Computed values

[r²SCAN+rVV10] wurtzite AlN with Zn on 8.33% of the cation sites and Si on 8.33% of the cation sites, (0001) film at +3% biaxial strain, one quasi-random Al40Zn4Si4N48 cell: mean Z* of Al normal to the c axis = 2.57 e, mean BEC of Al along c = 2.75 e, mean Z* of Zn normal to the c axis = 1.82 e, mean BEC of Zn along c = 1.93 e, mean Z* of Si normal to the c axis = 3.09 e, mean BEC of Si along c = 3.36 e
[r²SCAN on r²SCAN+rVV10 geometries] bare Ru(0001), O atom (in C5H7CuO2; bonded to C and Cu) of the adsorbed product of the step Cu(acac)2 → Cu(acac)* + acac*, coverage 0.99 per nm² (remark: the product may have lower forms): Bader charge on O in the ground state = -1.20 e, net Bader charge of the core-ionized oxygen atom, core-hole charge included = -0.75 e, Bader electrons gained by the adsorbate upon core-hole creation (overestimates the charge transfer) = 0.88
[ωB97M-V/SMD//B3LYP-D4] attack by H2O2, with retention of its O–O bond, that ruptures the Ta–O bond of a TaO(OH)2-OTaO(OH)2 cluster representing Ta2O5 in aqueous medium, 3 further explicit waters, etchant at 1 mol/L, a path on which the metal first binds the new group (remark: this method missed its lab check; includes the metal's uptake of water; the metal may hold too few waters; forms with a further bridge, which can be much lower, were left out): ΔG‡ of TS4 measured from the separated reactants at 25 °C (step with 2 H transfers) = -51.2 kJ/mol, Gibbs energy of the fourth intermediate relative to the separated reactants (with the bond whole and a new group other than water on the metal, 25 °C) = -97.0 kJ/mol, Gibbs free energy of the fifth transition state (Ta–O bond cleavage) relative to the separated reactants at 25 °C = -43.5 kJ/mol, relative Gibbs energy of the post-reaction complex (25 °C, separated reactants as zero) = -57.1 kJ/mol
[optB88-vdW//r²SCAN+rVV10] bare molybdenum(110), inhibitor layer of (dimethylamino)dimethyl(octyl)silane (bound by SiMe2(nOct)(NMe2) → SiC12H28N* + ½ H2), 1.54 nm² cell (remark: r2SCAN+rVV10 missed its lab check on layers' densities and losses): saturation uptake per unit area, until sites run out or further molecules gain over 1.7 eV less than the first = 2.6 molecules per nm²
[rev-vdW-DF2 on r²SCAN+rVV10 geometries] Si27C18O45H54 supercell representing low-k OSG (SiCOH) with 2 terminal methyls per 3 Si, reaction Si-CH3 + HF → Si-F + CH4 of one molecule with one Si-CH3 bond, at one 1.84 Å bond picked for a low product, with the attacked Si bonded to 3 O and 1 C, and the leaving C to 3 H and 1 Si at angles of 107°, 112° and 113° to the bond (remark: the same calculation in r2SCAN+rVV10 missed its lab check on reaction energies; the glass is a bond-switching model): net reaction energy (zero at infinitely separated molecule and glass, byproduct evolved as free gas, exothermic negative) = -1.59 eV
[scalar-relativistic PBE0] Cd + Xe system (two neutral atoms in free space), lowest electronic state found, classical scattering by the repulsive part of the potential, by centre-of-mass energy (remark: not checked against measurements): elastic momentum-transfer cross section Qm at 100 eV = 5.68 Å², elastic momentum-transfer cross section Qm at 300 eV = 3.65 Å², elastic momentum-transfer cross section Qm at 1000 eV = 2.08 Å², elastic momentum-transfer cross section Qm at 3000 eV = 1.12 Å²
[ωB97M-V//ωB97X-D3(BJ)] gaseous MoF4(OH), name: tetrafluoro(hydroxo)molybdenum: Mo 4d character of the orbital vacated on vertical ionization = 64 %, F 2p character of the orbital vacated on vertical ionization = 23 %, O 2p character of the orbital vacated on vertical ionization = 4 %, portion of the vertically ionised orbital falling outside the shells occupied in the free atoms = 6 %, rms radius of the hole orbital for vertical ionization = 1.3 Å
[r²SCAN+rVV10 with its own Born charges and ε∞] perovskite phase of KNbO3, (001) film at 0% biaxial strain, space group R3m, pseudocubic axes a ≤ b, single domain at 0 K and fixed strain (remark: this method missed its lab check; the cell is polar, so this may be a frozen ferroelectric's response): static dielectric tensor component εaa = 41.1, b-axis static dielectric constant = 41.1, static k value in the c direction = 40.2